Calculated properties

Formula; Symmetry; System; Method; Remark; Electron effective mass [electron masses]; observed
InSc2YN4; I-4m2; -; optB88-vdW; -; 0.32; -
YAl5N6; P4/mmm; -; PBEsol; -; 0.14; -
33R-SiC; R3m; -; AM05; -; 0.48; SiC (α, P63mc): electron mass 0.6 m_e (averaged effective mass)
alpha-NaAlO2; R-3m; -1% uniaxial strain along [1-100]; PBE; -; 0.39; -
corundum-type Cr2O3; -; -0.5% biaxial strain parallel to (11-20); PBEsol; doubtful: the result may have an error that comes from the set-up or the analysis; 1.62; -
MgCd2SSe2; I-4m2; -; PBE; -; 0.13; -
Ba2YInSe5; Cmc21; +1% biaxial strain in the (001) plane; LDA; -; 0.20; -
orthorhombic Ba2SiO4; -; +0.75% biaxial strain parallel to (010); PBEsol; -; 0.55; -
ScBiO3; Pnma; uniaxial strain ∥ [100]: -3%; PBEsol; -; 0.60; -
ordered Hf0.25Zr0.5Ti0.25O2; Pm; +2.4% biaxial strain parallel to (001); PBEsol; doubtful; 3.17; -
orthorhombic Ca2Si; -; uniaxial strain ∥ [010]: -3%; LDA (VWN); -; 0.15; -
AlScLa2O6; C2/m; -; PBEsol; -; 0.89; -
BiAgF4; Cmmm; -; RPBE; -; 0.86; -
ordered Ge1.5Si1.5N4; C2; -1.5% biaxial strain parallel to (001); PBEsol; -; 0.41; -
Pb3Cs4GeBr12; Im-3m; -; LAK; -; 0.24; -
matlockite (PbFCl); P4/nmm; 4 GPa; AM05; -; 0.40; -
Ge2SiN4; Cc; strained +2.25% in shear between [010] and [001]; r2SCAN; -; 0.30; -
MoZrNa2O6; R3; -; PBE; doubtful; 0.92; -
Hf8O13; R-3; -; vdW-DF2; -; 0.47; -
ordered Ge0.5Si0.5C; P-4m2; -0.75% biaxial strain parallel to (001); GLLB-SC; -; 0.31; -
ordered In0.5Ga0.5S0.5Se0.5; R3m; -; PBEsol; -; 0.11; -
PbB2GeO6; R-3; -; PBE; -; 0.56; -
ZrAl2SrO6; R32; -; PBEsol; -; 1.43; -
Al2Ga4P3Sb3; P-4m2; uniaxial strain ∥ [110]: +1.2%; PBE; doubtful: the gap is so narrow that the bands may be inverted; 0.05; -